Relaxed structures from a DFT study of S substituting for Si at the coincidence interface of Si-terminated NiSi2(111) with N-terminated TiN(111)

They can include metastable forms and reference structures, such as a clean host or a free molecule. Learned potentials proposed many of the starting structures, and made any amorphous part.

A periodic cell (N48Ni36SSi71Ti36), relaxed in r2SCAN with the first 45 atoms held:
192
Lattice="9.52 3.2978 0 -7.616 6.5957 0 -0.0159 -0.3525 24.9285" pbc="T T T"
Ti 0.306 1.656 19.233
Ti 2.287 3.661 19.218
Ti -0.454 4.377 19.205
Ti -3.348 4.911 19.335
Ti -6.318 5.461 19.349
Ti 3.211 0.944 19.36
Ti -2.504 2.222 19.355
Ti 8.033 2.756 19.421
Ti 5.094 3.204 19.421
Ti 4.212 5.913 19.357
Ti 1.45 6.527 19.365
Ti -1.447 7.036 19.392
N 1.895 2.041 20.399
N -0.888 2.814 20.391
N 1.159 4.834 20.39
N 4.813 1.485 20.456
N 6.697 3.858 20.46
N -1.688 5.34 20.525
N 0.177 7.631 20.457
N 0.099 0.089 20.561
N -3.789 3.319 20.61
N 3.753 4.257 20.557
N -4.71 5.871 20.609
N 3.059 7.093 20.62
Si -4.98 4.329 21.495
Si 1.004 1.163 21.707
Si -1.187 4.036 21.697
Si 2.369 4.491 21.696
Si 6.536 4.207 22.139
Si 0.58 7.601 22.135
Si -3.011 7.752 22.138
Ni -3.132 3.182 22.677
Ni -4.908 6.486 22.681
Ni 2.627 6.594 22.68
Ni 0.74 3.223 22.897
Ni 8.427 3.162 22.915
Ni 4.562 3.312 22.918
Ni -1.251 6.493 22.939
Si -1.142 2.089 23.432
Si 2.664 2.154 23.442
Si 0.696 5.419 23.445
Si 6.453 2.124 23.494
Si -3.08 5.336 23.52
Si 4.481 5.473 23.521
Si 2.723 8.744 23.526
Si -3.085 3.572 0.059
Si -4.927 6.853 0.06
Si 2.667 6.92 0.061
Si 0.761 3.58 0.181
Si 4.536 3.633 0.198
Si 8.424 3.588 0.195
Si -1.174 6.834 0.211
Ni 2.674 2.437 0.915
Ni -1.184 2.499 0.907
Ni 6.465 2.487 0.907
Ni 0.789 5.808 0.908
Ni -3.078 5.743 0.968
Ni 4.547 5.829 0.962
Ni 2.7 9.084 0.963
Si 0.746 1.397 1.672
Si -4.963 4.692 1.749
Si -1.136 4.688 1.665
Si 2.661 4.668 1.655
Si 6.454 4.694 1.677
Si -3.049 7.959 1.695
Si 0.769 7.992 1.677
Si -1.159 2.498 3.239
Si 2.664 2.474 3.248
Si 0.765 5.789 3.234
Si 6.464 2.491 3.255
Si -3.079 5.781 3.278
Si 4.569 5.817 3.268
Si 2.66 9.092 3.271
Ni 0.734 1.405 4
Ni -1.141 4.701 3.984
Ni 2.674 4.675 3.966
Ni 6.473 4.695 4.005
Ni -3.051 7.978 4.039
Ni 0.747 7.98 4.004
Ni -4.977 4.709 4.088
Si -3.04 3.594 4.772
Si 0.753 3.594 4.769
Si 4.59 3.604 4.791
Si 8.367 3.595 4.794
Si -5.002 6.926 4.838
Si -1.149 6.867 4.815
Si 2.644 6.869 4.79
Si 2.687 4.691 6.311
Si 0.733 7.952 6.35
Si -1.151 4.642 6.388
Si -5.014 4.744 6.4
Si 6.543 4.741 6.423
Si -3.069 8.009 6.381
Si 0.642 1.457 6.453
Ni -3.112 3.657 7.019
Ni 0.803 3.655 7.017
Ni 8.348 3.501 7.057
Ni 4.603 3.615 7.072
Ni -1.172 6.871 7.12
Ni 2.634 6.851 7.085
Ni -5.021 6.965 7.147
Si -3.104 5.847 7.848
Si 6.447 2.488 7.902
Si 2.68 2.614 7.923
Si 0.709 5.779 7.927
Si 4.559 5.793 7.862
Si 2.62 9.042 7.891
Ni -1.114 2.453 8.331
Si -2.959 3.644 9.258
Si 0.687 3.625 9.339
Si 8.364 3.526 9.401
Si 4.634 3.668 9.517
Si 2.481 6.713 9.494
Si -1.231 6.938 9.532
Si -5.077 7.206 9.525
Ni 4.638 5.85 10.128
Ni -3.159 5.974 10.091
Ni 0.489 1.539 10.216
Ni 6.489 2.489 10.155
Ni 2.693 2.805 10.212
Ni 0.522 5.719 10.206
Ni 2.596 8.917 10.168
S -4.868 4.722 10.588
Si -1.395 2.639 10.76
Si 4.577 1.565 11.205
Si 0.545 7.818 11.243
Si -1.433 5.008 11.331
Si 6.524 4.306 11.441
Si 2.304 3.767 12.218
Si 0.418 1.581 12.34
Si -6.224 5.457 12.314
Si 4.301 5.972 12.292
N 4.768 1.569 12.993
N -1.77 5.33 13.039
N 0.212 7.668 13.013
N 6.698 3.841 13.139
N 3.772 4.428 13.089
N 3.091 7.13 13.069
N 0.235 -0.007 13.167
N 1.904 2.216 13.155
N -0.764 2.548 13.245
N 1.161 4.783 13.159
N -4.815 5.971 13.246
N -3.843 3.156 13.258
Ti -0.182 5.962 14.128
Ti -3.094 6.492 14.118
Ti 6.428 2.075 14.17
Ti -2.16 3.707 14.215
Ti 3.631 2.63 14.349
Ti -1.265 0.979 14.377
Ti 5.476 4.807 14.422
Ti 1.619 8.181 14.383
Ti 1.727 0.52 14.533
Ti 0.684 3.276 14.454
Ti -4.94 4.345 14.488
Ti 2.593 5.471 14.457
N -0.572 4.354 15.533
N -1.488 7.056 15.451
N 3.331 1.01 15.581
N 0.379 1.576 15.635
N -2.475 2.11 15.587
N 7.987 2.659 15.576
N 5.167 3.173 15.579
N 2.329 3.775 15.605
N -3.357 4.872 15.551
N -6.273 5.438 15.65
N 1.328 6.555 15.573
N 4.2 5.967 15.651
Ti -1.82 5.431 16.737
Ti 4.848 1.555 16.819
Ti 2.013 2.128 16.84
Ti -0.884 2.663 16.817
Ti -3.74 3.209 16.849
Ti 1.035 4.914 16.805
Ti -4.628 5.967 16.846
Ti 0.107 7.632 16.818
Ti 0.086 -0.078 16.869
Ti 6.722 3.75 16.854
Ti 3.897 4.334 16.861
Ti 2.947 7.105 16.878
N 0.713 3.237 17.989
N -2.14 3.81 18.035
N 1.663 0.468 18.061
N -1.247 1.037 18.078
N 6.433 2.118 18.135
N 3.612 2.62 18.078
N -4.984 4.331 18.105
N 5.471 4.853 18.112
N 2.642 5.425 18.061
N -0.207 6.019 18.054
N -3.049 6.52 18.089
N 1.654 8.192 18.112

A periodic cell (N48Ni36SSi71Ti36), relaxed in r2SCAN with the first 45 atoms held:
192
Lattice="9.52 3.2978 0 -7.616 6.5957 0 -0.0159 -0.3525 24.9285" pbc="T T T"
Ti 0.306 1.656 19.233
Ti 2.287 3.661 19.218
Ti -0.454 4.377 19.205
Ti -3.348 4.911 19.335
Ti -6.318 5.461 19.349
Ti 3.211 0.944 19.36
Ti -2.504 2.222 19.355
Ti 8.033 2.756 19.421
Ti 5.094 3.204 19.421
Ti 4.212 5.913 19.357
Ti 1.45 6.527 19.365
Ti -1.447 7.036 19.392
N 1.895 2.041 20.399
N -0.888 2.814 20.391
N 1.159 4.834 20.39
N 4.813 1.485 20.456
N 6.697 3.858 20.46
N -1.688 5.34 20.525
N 0.177 7.631 20.457
N 0.099 0.089 20.561
N -3.789 3.319 20.61
N 3.753 4.257 20.557
N -4.71 5.871 20.609
N 3.059 7.093 20.62
Si -4.98 4.329 21.495
Si 1.004 1.163 21.707
Si -1.187 4.036 21.697
Si 2.369 4.491 21.696
Si 6.536 4.207 22.139
Si 0.58 7.601 22.135
Si -3.011 7.752 22.138
Ni -3.132 3.182 22.677
Ni -4.908 6.486 22.681
Ni 2.627 6.594 22.68
Ni 0.74 3.223 22.897
Ni 8.427 3.162 22.915
Ni 4.562 3.312 22.918
Ni -1.251 6.493 22.939
Si -1.142 2.089 23.432
Si 2.664 2.154 23.442
Si 0.696 5.419 23.445
Si 6.453 2.124 23.494
Si -3.08 5.336 23.52
Si 4.481 5.473 23.521
Si 2.723 8.744 23.526
Si -3.088 3.574 0.056
Si -4.928 6.855 0.056
Si 2.667 6.924 0.059
Si 0.755 3.586 0.177
Si 4.531 3.637 0.195
Si 8.422 3.594 0.193
Si -1.174 6.839 0.208
Ni 2.666 2.44 0.898
Ni -1.188 2.503 0.903
Ni 6.459 2.495 0.898
Ni 0.788 5.815 0.9
Ni -3.075 5.746 0.958
Ni 4.543 5.832 0.961
Ni 2.699 9.088 0.957
Si 2.656 4.668 1.648
Si 0.742 1.401 1.666
Si -4.96 4.699 1.737
Si -1.135 4.692 1.66
Si 6.451 4.7 1.675
Si -3.058 7.965 1.678
Si 0.764 7.999 1.662
Si -1.167 2.506 3.235
Si 2.652 2.48 3.23
Si 6.455 2.505 3.243
Si 0.765 5.801 3.224
Si -3.074 5.789 3.266
Si 4.563 5.828 3.268
Si 2.658 9.1 3.262
Ni 0.727 1.414 3.986
Ni -1.135 4.708 3.976
Ni 2.663 4.675 3.953
Ni 6.467 4.706 4.001
Ni -3.068 7.99 4.008
Ni 0.738 7.998 3.976
Ni -4.97 4.726 4.067
Si -3.04 3.606 4.773
Si 0.749 3.598 4.769
Si 4.581 3.614 4.769
Si 8.364 3.603 4.785
Si -5.01 6.936 4.83
Si -1.156 6.884 4.776
Si 2.641 6.882 4.751
Si 2.682 4.71 6.314
Si -3.088 8.019 6.344
Si 0.746 7.963 6.33
Si 0.645 1.454 6.435
Si -1.134 4.669 6.382
Si -5.014 4.757 6.391
Si 6.547 4.772 6.423
Ni 8.357 3.518 7.043
Ni 4.613 3.623 7.041
Ni -3.091 3.679 7.016
Ni 0.805 3.659 7.022
Ni 2.641 6.871 6.998
Ni -1.196 6.895 7.053
Ni -5.027 6.985 7.13
Si 4.551 5.832 7.845
Si -3.11 5.865 7.823
Si 6.473 2.478 7.868
Si 2.682 2.595 7.875
Si 0.727 5.858 7.895
Si 2.642 8.999 7.951
Ni -1.196 2.455 8.32
Si -3.043 3.696 9.288
Si 0.548 3.653 9.292
Si 4.687 3.581 9.395
Si 8.317 3.586 9.372
Si -1.299 6.928 9.463
Si -5.168 7.174 9.562
Ni 6.483 2.466 10.136
Ni -3.271 5.953 10.066
Ni 0.443 1.627 10.214
Ni 2.691 2.835 10.174
Ni 0.418 5.754 10.188
Ni 4.686 5.755 10.154
Ni 2.485 9.02 10.246
Si -5.103 4.676 10.28
S 2.51 5.109 10.429
Si -1.455 2.66 10.776
Si 4.559 1.533 11.201
Si -1.545 5.046 11.323
Si 0.51 7.832 11.252
Si 6.476 4.289 11.429
Si 0.419 1.604 12.334
Si 2.317 3.807 12.272
Si -6.231 5.452 12.322
Si 4.327 6.011 12.302
N 4.762 1.563 12.996
N -1.782 5.339 13.049
N 0.191 7.666 13.023
N 6.691 3.84 13.134
N 3.793 4.434 13.101
N 3.097 7.124 13.091
N 0.236 -0.001 13.159
N 1.907 2.228 13.155
N 1.152 4.765 13.197
N -4.805 5.949 13.239
N -0.767 2.551 13.251
N -3.83 3.17 13.279
Ti -0.183 5.963 14.127
Ti -3.091 6.492 14.137
Ti 6.42 2.076 14.171
Ti -2.153 3.71 14.223
Ti -1.271 0.974 14.367
Ti 3.638 2.623 14.357
Ti 5.478 4.808 14.427
Ti 1.617 8.181 14.382
Ti 1.732 0.511 14.522
Ti 0.68 3.258 14.483
Ti -4.938 4.348 14.506
Ti 2.596 5.475 14.476
N -0.572 4.356 15.54
N -1.487 7.056 15.458
N 3.328 1.009 15.586
N 0.384 1.565 15.636
N -2.471 2.109 15.589
N 7.986 2.658 15.575
N 5.168 3.174 15.583
N 2.332 3.772 15.615
N -3.354 4.873 15.562
N 1.326 6.555 15.576
N -6.274 5.439 15.651
N 4.202 5.966 15.659
Ti -1.818 5.428 16.746
Ti 4.848 1.555 16.823
Ti 2.015 2.125 16.846
Ti -0.885 2.66 16.818
Ti 1.035 4.915 16.811
Ti 0.106 7.63 16.818
Ti 0.087 -0.075 16.865
Ti -3.74 3.207 16.854
Ti 6.724 3.749 16.856
Ti 3.898 4.331 16.867
Ti -4.63 5.97 16.85
Ti 2.946 7.105 16.88
N 0.713 3.236 17.991
N -2.139 3.809 18.038
N 1.663 0.467 18.063
N -1.246 1.036 18.081
N 6.434 2.118 18.137
N 3.612 2.619 18.082
N -4.984 4.332 18.107
N 5.471 4.851 18.114
N 2.642 5.425 18.064
N -0.206 6.021 18.057
N -3.049 6.519 18.091
N 1.653 8.194 18.112

A periodic cell (N48Ni36SSi71Ti36), relaxed in r2SCAN with the first 45 atoms held:
192
Lattice="9.52 3.2978 0 -7.616 6.5957 0 -0.0159 -0.3525 24.9285" pbc="T T T"
Ti 0.306 1.656 19.233
Ti 2.287 3.661 19.218
Ti -0.454 4.377 19.205
Ti -3.348 4.911 19.335
Ti -6.318 5.461 19.349
Ti 3.211 0.944 19.36
Ti -2.504 2.222 19.355
Ti 8.033 2.756 19.421
Ti 5.094 3.204 19.421
Ti 4.212 5.913 19.357
Ti 1.45 6.527 19.365
Ti -1.447 7.036 19.392
N 1.895 2.041 20.399
N -0.888 2.814 20.391
N 1.159 4.834 20.39
N 4.813 1.485 20.456
N 6.697 3.858 20.46
N -1.688 5.34 20.525
N 0.177 7.631 20.457
N 0.099 0.089 20.561
N -3.789 3.319 20.61
N 3.753 4.257 20.557
N -4.71 5.871 20.609
N 3.059 7.093 20.62
Si -4.98 4.329 21.495
Si 1.004 1.163 21.707
Si -1.187 4.036 21.697
Si 2.369 4.491 21.696
Si 6.536 4.207 22.139
Si 0.58 7.601 22.135
Si -3.011 7.752 22.138
Ni -3.132 3.182 22.677
Ni -4.908 6.486 22.681
Ni 2.627 6.594 22.68
Ni 0.74 3.223 22.897
Ni 8.427 3.162 22.915
Ni 4.562 3.312 22.918
Ni -1.251 6.493 22.939
Si -1.142 2.089 23.432
Si 2.664 2.154 23.442
Si 0.696 5.419 23.445
Si 6.453 2.124 23.494
Si -3.08 5.336 23.52
Si 4.481 5.473 23.521
Si 2.723 8.744 23.526
Si -3.075 3.578 0.056
Si -4.911 6.861 0.059
Si 2.68 6.932 0.062
Si 0.776 3.592 0.179
Si 4.551 3.643 0.198
Si 8.439 3.6 0.193
Si -1.156 6.844 0.21
Ni 2.69 2.45 0.909
Ni -1.17 2.511 0.898
Ni 6.482 2.498 0.904
Ni 0.807 5.819 0.906
Ni -3.055 5.749 0.966
Ni 4.558 5.838 0.963
Ni 2.72 9.101 0.961
Si 0.763 1.416 1.67
Si -4.942 4.705 1.744
Si -1.113 4.697 1.67
Si 2.676 4.678 1.663
Si 6.471 4.708 1.673
Si -3.033 7.97 1.685
Si 0.791 8.005 1.668
Si -1.134 2.521 3.23
Si 2.693 2.496 3.241
Si 6.493 2.513 3.248
Si 0.798 5.811 3.231
Si -3.039 5.793 3.273
Si 4.595 5.837 3.27
Si 2.696 9.118 3.265
Ni 0.762 1.441 3.996
Ni -1.095 4.712 3.993
Ni 2.696 4.691 3.982
Ni 6.502 4.719 4
Ni -3.026 7.994 4.023
Ni 0.785 8.006 3.989
Ni -4.938 4.732 4.08
Si -3.005 3.617 4.786
Si 0.789 3.617 4.81
Si 4.623 3.622 4.776
Si 8.399 3.622 4.78
Si -4.973 6.947 4.829
Si -1.111 6.892 4.783
Si 2.683 6.898 4.778
Si 2.758 4.729 6.325
Si 0.792 8 6.323
Si 0.698 1.49 6.416
Si -1.099 4.674 6.389
Si -4.945 4.773 6.394
Si 6.601 4.783 6.423
Si -3.021 8.03 6.354
Ni 8.41 3.545 7.046
Ni 4.674 3.642 7.05
Ni -3.046 3.69 7.041
Ni 0.888 3.703 7.077
Ni -1.12 6.918 7.072
Ni 2.708 6.906 7.066
Ni -4.976 6.992 7.129
Si -3.053 5.872 7.84
Si 6.503 2.516 7.883
Si 2.8 2.585 7.876
Si 4.621 5.825 7.865
Si 0.788 5.9 7.862
Si 2.67 9.08 7.904
Ni -1.114 2.503 8.299
Si -2.942 3.64 9.345
S 0.671 3.591 9.313
Si 8.307 3.608 9.382
Si 4.605 3.641 9.489
Si 2.547 6.757 9.501
Si -1.221 6.947 9.464
Si -5.155 7.124 9.536
Ni 6.47 2.487 10.139
Ni 4.641 5.814 10.131
Ni -3.172 5.999 10.07
Ni 0.375 1.634 10.223
Ni 2.649 2.782 10.184
Ni 0.504 5.692 10.165
Ni 2.519 8.952 10.181
Si -4.912 4.722 10.486
Si 4.569 1.537 11.198
Si 0.509 7.793 11.229
Si -1.375 2.688 11.3
Si 6.485 4.293 11.44
Si -1.511 5.095 11.36
Si 2.332 3.761 12.227
Si 0.517 1.511 12.324
Si -6.196 5.417 12.337
Si 4.306 6.018 12.283
N 4.757 1.564 12.988
N 0.2 7.648 13.002
N 0.257 -0.038 13.149
N -0.792 2.531 13.103
N 6.685 3.825 13.143
N 3.781 4.439 13.08
N 1.158 4.767 13.142
N -1.789 5.355 13.078
N 3.077 7.114 13.107
N 1.921 2.199 13.164
N -3.841 3.165 13.27
N -4.797 5.947 13.272
Ti -0.187 5.96 14.14
Ti 6.428 2.072 14.171
Ti -3.098 6.499 14.151
Ti -2.188 3.74 14.273
Ti -1.274 0.967 14.367
Ti 3.639 2.621 14.351
Ti 0.673 3.273 14.427
Ti 5.473 4.805 14.411
Ti 1.612 8.164 14.375
Ti 1.731 0.504 14.549
Ti -4.943 4.336 14.516
Ti 2.589 5.458 14.456
N -0.573 4.348 15.531
N -1.488 7.056 15.465
N 3.327 1.01 15.593
N 0.366 1.575 15.606
N -2.476 2.103 15.583
N 7.982 2.657 15.568
N 5.163 3.173 15.581
N 2.315 3.766 15.592
N -3.362 4.872 15.576
N 1.325 6.549 15.574
N -6.28 5.432 15.658
N 4.195 5.957 15.658
Ti -1.814 5.424 16.747
Ti 4.843 1.552 16.827
Ti 2 2.127 16.832
Ti -0.882 2.658 16.81
Ti 1.026 4.908 16.798
Ti 0.105 7.635 16.818
Ti 0.076 -0.076 16.859
Ti -3.742 3.197 16.855
Ti 6.717 3.751 16.851
Ti 3.889 4.328 16.86
Ti -4.626 5.962 16.853
Ti 2.939 7.103 16.882
N 0.709 3.236 17.988
N -2.14 3.805 18.036
N 1.66 0.465 18.059
N -1.248 1.037 18.077
N 6.432 2.118 18.136
N 3.606 2.617 18.077
N -4.986 4.327 18.107
N 5.465 4.847 18.114
N 2.636 5.421 18.059
N -0.205 6.021 18.056
N -3.048 6.519 18.094
N 1.651 8.195 18.112

A periodic cell (N48Ni36SSi71Ti36), relaxed in r2SCAN with the first 45 atoms held:
192
Lattice="9.52 3.2978 0 -7.616 6.5957 0 -0.0159 -0.3525 24.9285" pbc="T T T"
Ti 0.306 1.656 19.233
Ti 2.287 3.661 19.218
Ti -0.454 4.377 19.205
Ti -3.348 4.911 19.335
Ti -6.318 5.461 19.349
Ti 3.211 0.944 19.36
Ti -2.504 2.222 19.355
Ti 8.033 2.756 19.421
Ti 5.094 3.204 19.421
Ti 4.212 5.913 19.357
Ti 1.45 6.527 19.365
Ti -1.447 7.036 19.392
N 1.895 2.041 20.399
N -0.888 2.814 20.391
N 1.159 4.834 20.39
N 4.813 1.485 20.456
N 6.697 3.858 20.46
N -1.688 5.34 20.525
N 0.177 7.631 20.457
N 0.099 0.089 20.561
N -3.789 3.319 20.61
N 3.753 4.257 20.557
N -4.71 5.871 20.609
N 3.059 7.093 20.62
Si -4.98 4.329 21.495
Si 1.004 1.163 21.707
Si -1.187 4.036 21.697
Si 2.369 4.491 21.696
Si 6.536 4.207 22.139
Si 0.58 7.601 22.135
Si -3.011 7.752 22.138
Ni -3.132 3.182 22.677
Ni -4.908 6.486 22.681
Ni 2.627 6.594 22.68
Ni 0.74 3.223 22.897
Ni 8.427 3.162 22.915
Ni 4.562 3.312 22.918
Ni -1.251 6.493 22.939
Si -1.142 2.089 23.432
Si 2.664 2.154 23.442
Si 0.696 5.419 23.445
Si 6.453 2.124 23.494
Si -3.08 5.336 23.52
Si 4.481 5.473 23.521
Si 2.723 8.744 23.526
Si -3.096 3.562 0.055
Si -4.932 6.84 0.06
Si 2.657 6.907 0.06
Si 0.753 3.56 0.178
Si 4.526 3.62 0.197
Si 8.417 3.573 0.195
Si -1.185 6.819 0.211
Ni 2.666 2.421 0.913
Ni -1.197 2.484 0.896
Ni 6.454 2.474 0.903
Ni 0.776 5.783 0.896
Ni -3.088 5.725 0.968
Ni 4.534 5.816 0.959
Ni 2.694 9.068 0.965
Si 0.732 1.383 1.665
Si -1.15 4.667 1.668
Si 2.65 4.652 1.651
Si 6.441 4.682 1.674
Si -3.059 7.939 1.695
Si 0.758 7.967 1.66
Si -4.971 4.673 1.759
Si 2.649 2.444 3.246
Si -1.183 2.474 3.227
Si 6.448 2.462 3.247
Si 0.747 5.75 3.222
Si -3.096 5.751 3.281
Si 4.552 5.795 3.267
Si 2.649 9.062 3.27
Ni 0.708 1.386 3.984
Ni 2.659 4.646 3.96
Ni -1.164 4.665 3.989
Ni 6.453 4.674 3.999
Ni -3.065 7.942 4.037
Ni 0.731 7.934 3.971
Ni -4.987 4.679 4.105
Si 8.351 3.545 4.755
Si -3.058 3.567 4.812
Si 0.735 3.568 4.77
Si 4.572 3.564 4.78
Si -1.165 6.832 4.816
Si 2.627 6.84 4.789
Si -5.027 6.903 4.833
Si 2.668 4.648 6.299
Si 0.705 7.883 6.315
Si 0.597 1.428 6.428
Si -1.165 4.614 6.391
Si -5.024 4.711 6.424
Si 6.52 4.677 6.382
Si -3.102 7.948 6.386
Ni 8.321 3.406 7.002
Ni 0.797 3.64 7.025
Ni -3.126 3.614 7.065
Ni 4.578 3.56 7.056
Ni -1.188 6.828 7.121
Ni 2.598 6.809 7.081
Ni -5.083 6.955 7.12
Si 4.494 5.73 7.819
Si 6.424 2.448 7.897
Si 2.654 2.575 7.934
Si -3.164 5.854 7.911
Si 2.591 8.994 7.893
Si 0.698 5.759 7.962
Ni -1.08 2.332 8.119
S -2.803 3.133 9.201
Si 8.322 3.522 9.34
Si 0.642 3.613 9.335
Si 4.563 3.621 9.504
Si 2.564 6.729 9.519
Si -1.234 6.923 9.52
Si -5.279 7.131 9.495
Ni 4.689 5.829 10.085
Ni -3.262 6.224 10.14
Ni 0.317 1.608 10.213
Ni 6.465 2.498 10.152
Ni 2.642 2.727 10.231
Ni 0.528 5.72 10.231
Ni 2.524 8.926 10.186
Si -4.851 4.752 10.43
Si 0.503 7.826 11.247
Si 4.595 1.629 11.268
Si -1.371 2.744 11.329
Si -1.644 5.119 11.346
Si 6.536 4.265 11.475
Si 2.323 3.78 12.206
Si 0.527 1.521 12.312
Si -6.183 5.43 12.322
Si 4.34 6.01 12.257
N 4.785 1.605 13.041
N 0.207 7.674 13.02
N 0.271 -0.026 13.146
N -0.774 2.549 13.095
N 3.787 4.45 13.059
N 1.164 4.787 13.134
N -1.792 5.383 13.085
N 3.105 7.12 13.079
N 1.93 2.214 13.155
N 6.714 3.826 13.168
N -3.824 3.168 13.269
N -4.783 5.956 13.264
Ti -0.176 5.973 14.121
Ti 6.447 2.085 14.209
Ti -3.092 6.51 14.163
Ti -2.176 3.752 14.28
Ti -1.246 0.982 14.377
Ti 3.638 2.642 14.361
Ti 0.686 3.288 14.427
Ti 5.486 4.82 14.414
Ti 2.603 5.474 14.447
Ti 1.635 8.177 14.376
Ti 1.741 0.513 14.542
Ti -4.932 4.343 14.502
N -0.565 4.359 15.529
N -1.479 7.063 15.476
N 3.334 1.022 15.595
N 0.377 1.586 15.606
N -2.466 2.111 15.585
N 7.995 2.667 15.573
N 5.17 3.184 15.588
N 2.321 3.78 15.59
N -3.355 4.882 15.575
N 1.331 6.557 15.568
N -6.267 5.44 15.654
N 4.203 5.966 15.653
Ti 4.847 1.561 16.834
Ti 2.004 2.132 16.83
Ti -0.877 2.665 16.811
Ti 1.032 4.915 16.794
Ti -1.805 5.433 16.75
Ti 0.114 7.641 16.821
Ti 0.081 -0.071 16.858
Ti -3.737 3.206 16.853
Ti 6.723 3.76 16.856
Ti 3.893 4.336 16.859
Ti -4.621 5.968 16.85
Ti 2.947 7.109 16.878
N 0.712 3.24 17.988
N -2.137 3.809 18.036
N 1.665 0.469 18.059
N -1.244 1.042 18.078
N 6.437 2.122 18.136
N 3.608 2.622 18.079
N -4.982 4.332 18.107
N 5.467 4.853 18.113
N 2.639 5.427 18.059
N -0.201 6.024 18.057
N -3.046 6.522 18.095
N 1.657 8.198 18.112
